DFT results

Task: estimate the DFT-r2SCAN result for SrSn2Te3 (Immm).
Answer: formation enthalpy -0.82 eV/atom

Q: What does DFT-r2SCAN give for ordered Zr0.75Ti0.25AuIn2 (I4/mmm, no. 139)?
A: The formation enthalpy is -0.41 eV/atom.

Q: What does DFT-PBEsol give for Zr2CoRh2Ni3 (F222)?
A: The formation enthalpy is -0.49 eV/atom.

Q: What does PET-OMat-S (machine-learned potential) give for CaCu4Zn2 (I4/mmm, no. 139)?
A: The formation enthalpy is -0.15 eV/atom.

Q: What does DFT-r2SCAN give for ordered SrCuSi1.75Ge0.25 (Cm, no. 8)?
A: The formation enthalpy is -0.39 eV/atom.

Task: estimate the DFT-PBEsol result for Y2Cr2C3 (C2/m, no. 12).
Answer: formation enthalpy -0.39 eV/atom

Task: estimate the r2SCAN+rVV10 result for IrNiCu5 (Cm, no. 8) (remark: doubtful: it includes the strain energy of another functional's geometry).
Answer: formation enthalpy 0.08 eV/atom

Task: estimate the DFT (LDA) result for VPd3 (Pm-3m, no. 221) (remark: doubtful: it includes the strain energy of another functional's geometry).
Answer: formation enthalpy -0.22 eV/atom

Q: What does DFT-HSE06 give for Hf2WTiO8 (Immm, no. 71) (remark: doubtful: it includes the strain energy of another functional's geometry)?
A: The formation enthalpy is -2.99 eV/atom.

Q: What does DFT-PBEsol give for AlGeP (P3m1, no. 156)?
A: The formation enthalpy is -0.33 eV/atom.

Q: What does DFT-r2SCAN give for Nb2Co3Ge (P63/mmc, no. 194)?
A: The formation enthalpy is -0.23 eV/atom.

Q: What does DFT-r2SCAN give for Sc2InN3 (Pmmn, no. 59)?
A: The formation enthalpy is -1.42 eV/atom.

Task: estimate the WC result for Zr2Nb2BiSb (Cmcm, no. 63) (remark: doubtful: it includes the strain energy of another functional's geometry).
Answer: formation enthalpy -0.39 eV/atom

Q: What does DFT-PBEsol give for AlGaGe2O7 (Cc)?
A: The formation enthalpy is -2.09 eV/atom.

Task: estimate the DFT (LDA) result for Tl2Cu2SnSe4 (Fmm2, no. 42) (remark: doubtful: it includes the strain energy of another functional's geometry).
Answer: formation enthalpy -0.23 eV/atom

Task: estimate the DFT-HSE06 result for InSnO3 (P-31m, no. 162).
Answer: formation enthalpy -1.47 eV/atom

Q: What does DFT-PBEsol give for Li2CdTl (F-43m)?
A: The formation enthalpy is -0.28 eV/atom.

Q: What does DFT-HSE06 give for RhAg8 (I4/mmm) (remark: doubtful: it includes the strain energy of another functional's geometry)?
A: The formation enthalpy is 0.08 eV/atom.

Task: estimate the DFT-PBEsol result for InI2 (Pnna).
Answer: formation enthalpy -0.67 eV/atom

Q: What does PET-OMAD-S (machine-learned potential) give for Rh8Sn (I4/mmm, no. 139)?
A: The formation enthalpy is -0.09 eV/atom.

Q: What does rev-vdW-DF2 give for Hf4SnS10 (C2/m, no. 12)?
A: The formation enthalpy is -1.46 eV/atom.

Q: What does SG4 give for NbW3Mo2 (P4/mmm) (remark: doubtful: it includes the strain energy of another functional's geometry)?
A: The formation enthalpy is -0.06 eV/atom.

Task: estimate the BEEF-vdW result for AuCu2InSn4 (P-3m1, no. 164) (remark: doubtful: it includes the strain energy of another functional's geometry).
Answer: formation enthalpy 0.02 eV/atom

Q: What does vdW-DF-C09 give for ordered Mg0.5Zn0.5Ge0.5Si0.5O3 (Cc, no. 9) (remark: doubtful: it includes the strain energy of another functional's geometry)?
A: The formation enthalpy is -2.40 eV/atom.